AgCuSb (space group I4/mmm); DFT (LDA); calculated band-gap energy: 0.0 eV
AgCu7 (space group P2/m); HISS; calculated band-gap energy: 0.0 eV
SrPd4Si2 (space group P42/mnm); DFT-HSE06; calculated band-gap energy: 0.0 eV
Sc3AgAl3Ge2 (10-10) (space group P-62m), film 17.5 angstroms in thickness; vdW-DF3-opt2; calculated band-gap energy: 0.0 eV
Ba2Pd6GaAs (space group R-3m), (11-20) surface, 9.9 Å film; r²SCAN+SOC; calculated band-gap energy: 0.0 eV
TiMoC, film with its surfaces parallel to the (11-20) planes, approximately 8 Å thick; DFT-HSE06; calculated band-gap energy: 0.0 eV
Ca2Pd3Sb (space group P63/mmc), (10-10) surface, 9.7 Å film; DFT-HSE06; calculated band-gap energy: 0.0 eV
SnGeSb4Te8 (space group C2/m); HSE06@PBE; calculated band-gap energy: 0.5 eV
In2SSe2 (space group C2/m), two-dimensional crystal, 1L nanosheet; HSE06+D3(BJ); calculated band-gap energy: 2.5 eV
Cs2AuCdO (space group P21/m), (010) surface, 9.7 Å film; DFT-HSE06; calculated band-gap energy: 0.7 eV
NaAlP2Se6 (space group C2); DFT (LDA); calculated band-gap energy: 1.8 eV
Bi2ScAlO6 (space group R3); DFT-r2SCAN; calculated band-gap energy: 3.4 eV
orthorhombic LuFeO3 (space group Pnma), (100) surface, 11.0 Å film; PBEsol+DMFT; calculated band-gap energy: 3.0 eV; vs measured: bulk LuFeO3 (orthorhombic perovskite, Pnma): optical gap 2.06 eV (powder, UV-visible absorbance)
CsI2 (space group C2/m); DFT-r2SCAN; calculated band-gap energy: 1.8 eV
YCuBi2 (101) (space group P4/nmm), film 8.1 angstroms in thickness; mBEEF; calculated band-gap energy: 0.0 eV
KBa2BiO5 (010) (space group Immm), film 12.9 angstroms in thickness; DFT-HSE06; calculated band-gap energy: 2.5 eV
NiCu (space group R-3m); r²SCAN+rVV10; calculated band-gap energy: 0.0 eV
La8P4Se2S (space group C2/m); DFT-HSE06; calculated band-gap energy: 0.0 eV
HfZrTi2Al3 (space group Amm2); optB88-vdW; calculated band-gap energy: 0.0 eV
Fe3Ir8 (space group C2/m), (100) surface, 8.1 Å film; HISS; calculated band-gap energy: 0.0 eV
MoNi7 (space group Amm2); DFT-PBEsol; calculated band-gap energy: 0.0 eV
Ag8In (space group I4/mmm); DFT-HSE06; calculated band-gap energy: 0.0 eV
Sr5Pb3O8 (space group Imm2); DFT-HSE06; calculated band-gap energy: 2.1 eV
K4NaLiP2 (space group C2/m); DFT (LDA); calculated band-gap energy: 0.5 eV